Within ωB97X-D3(BJ), gaseous Mo(O)MeCl (name: chloro(methyl)oxomolybdenum) is found to have a distance between Mo and O of 1.649 Å, a distance between Mo and C of 2.112 Å, a distance between Mo and Cl of 2.286 Å, an angle between the Mo–C and Mo–Cl bonds of 117 °, an angle between the Mo–C and Mo–O bonds of 115 ° and an angle between the Mo–Cl and Mo–O bonds of 128 °. Within ωB97X-D3(BJ), the gas-phase protolysis MoOCl4 + HCOOH → MoO(HCOO)Cl3 + HCl is found to have a length of the new molybdenum–oxygen bond in the first reaction product of 2.04 Å, a Mayer bond order between the newly bonded Mo and O atoms in the first product of 1.02, a charge on Mo in the first product from Hirshfeld population analysis of 0.86 e, a H-Cl distance (new bond, second product) of 1.28 Å and a Mayer bond order between the newly bonded H and Cl atoms in the second product of 0.99.